[optB88-vdW//rev-vdW-DF2] N adatom on the Rh(111) surface with an initial CN areal density of 2.0 nm⁻², 1.01 nm² cell (remark: the same calculation in rev-vdW-DF2 missed its lab check on clean surfaces): formation energy (reference species: NH3(g), H2(g)) = 0.43 eV, adsorption energy difference from the bare surface (positive if weaker) = 0.06 eV
[ωB97M-V//ωB97X-D3(BJ)] the gas-phase ion-pair formation e⁻ + GaF3 → GaF2⁺ + F⁻ + e⁻ (remark: not checked against measurements): thermodynamic threshold energy at 0 K = 11.00 eV
[LAK ΔSCF on r2SCAN geometries] low-density amorphous InGaZnO4 (4.75 g/cm³), metal atom (of those within 4 Å) whose 1s level changes most at interstitial H (charge +1) (remark: not checked against measurements; a learned potential made the glass; without the cell's charged background, about 0.2 eV higher per unit of positive charge; some sites aren't minima in HSE06; some sites include a lasting rearrangement of the glass): average Zn 2p binding energy shift for 11 sites occupied by Zn, with respect to the Zn average in the defect-free film = 0.37 eV, minimum Zn 2p core-level shift (CLS) across 11 Zn sites, referenced to the mean Zn binding energy in the defect-free film = -0.20 eV, ΔBE(Zn 2p) relative to the Zn mean in the defect-free film (max of 11 Zn sites) = 0.90 eV, mean Zn 2p binding energy of the 4 sites bound to 3 O minus that of all Zn atoms in the defect-free film = 0.62 eV, mean Zn 2p binding energy of the 7 sites bound to 4 O minus that of all Zn atoms in the defect-free film = 0.22 eV
[r2SCAN] orthorhombic Lu2Ni2Al in Immm, axes a < b < c: a = 4.108 Å, lattice parameter b = 5.274 Å, c-axis length = 8.068 Å
[CCSD(T)//ωB97X-D3(BJ)] gas-phase dissociation GaH2(NMe3) → GaH(NMe3) + H (remark: not checked against measurements): BDE at 0 K = 2.02 eV
[r2SCAN+rVV10] freestanding (101)-oriented HfO2 thin film 8 cation layers thick, cut from the ferroelectric orthorhombic Pca2_1 phase, polar axis c, with 1 × (O replaced by N on the positive face and O replaced by F on the negative face) per 36 Å² cell (remark: not checked against measurements): layer-resolved ECoN, cation layer 7 from the positive (P+) polar surface = 6.5, layer-resolved ECoN, cation layer 8 from the positive (P+) polar surface = 5.1
[PBE0-D3(BJ)//ωB97X-D3(BJ)] the gas-phase dissociative electron attachment e⁻ + TaCl(OEt) → TaCl⁻ + OEt (remark: not checked against measurements; a ground state's spin is unsure; a structure keeps a stray imaginary mode): thermodynamic threshold energy at 0 K = 4.13 eV
[r2SCAN on r2SCAN+rVV10 geometries] pristine NiAl(110), F atom (bonded to Si, and to Al of the surface) of intact adsorbed SiMe3F, coverage 1.08 per nm² (remark: the hole is probably overscreened in this small cell): q_Bader(F) with the core hole (hole charge included) = -0.16 e, adsorbate's uptake of Bader electrons in response to core ionisation (overstates the charge transfer) = 0.21
[LAK + Boltzmann transport with a constant mean free path] orthorhombic IrCuB in Fdd2, r2SCAN structure, axes c < a < b (remark: not checked against measurements): Δρ_⊥/ρ_0 (orbital, averaged over three axes, Bλ = 100 T·nm) = 2.6 %, Δρ_⊥/ρ_0 (orbital, averaged over three axes, Bλ = 1000 T·nm) = 70 %, longitudinal orbital magnetoresistance Δρ/ρ at Bℓ = 100 T nm, averaged over three axes = 1.2 %, longitudinal orbital magnetoresistance Δρ/ρ at Bℓ = 1000 T nm, averaged over three axes = 22 %
[HSE06] β-Si3N4 in P63/m, vacancy of N, in its lowest form at each charge (remark: the supercell may bias an open shell's anisotropy; it may have changed its form; not checked against measurements): thermodynamic transition level (+1/0) relative to the valence band maximum, uniaxial stress along [100] giving +1% strain, energetically preferred orientation = 2.743 eV
[ωB97X-D3(BJ)] the transition state of the gas-phase reaction Hf(MeCp)2(CH3)2 + Si(NH2)4 → Hf(NHSi(NH2)3)(MeCp)2(CH3) + CH4, singlet path; second reactant: a molecular model of an amino group; surface modeled: silicon nitride: breaking hafnium–carbon bond distance = 2.64 Å, Hf–C Mayer BO (bond being broken) = 0.59, breaking hydrogen–nitrogen bond distance = 1.27 Å, H–N Mayer BO (bond being broken) = 0.31, length of the forming Hf–N bond = 2.30 Å, Mayer bond order between the bond-forming Hf and N atoms = 0.59
[r2SCAN with a full core hole] non-crystalline In-Ga oxide of metal composition In:Ga = 1:1, O atom (neighbours Ga at 1.86 Å (which has 5 O), Ga at 1.86 Å (4 O), In at 2.26 Å (6 O), In at 2.53 Å (7 O)), defect-free, quenched sample 4, 1 eV broadening, energy scale calibrated to ZnO's measured peak (remark: such values missed their lab check; a learned potential made the glass): O K-edge absorption threshold (taken at a cross-section of 0.25 Mb) = 532.49 eV, centroid energy of the O K-edge absorption spectrum between 528 and 548 eV = 538.73 eV, location of the 1st of 3 maxima in the O K-edge absorption cross-section = 534.5 eV, energy position of oxygen K-edge XANES peak 2 of 3 = 536.0 eV, oxygen K-edge NEXAFS peak position (3rd peak out of 3) = 541.5 eV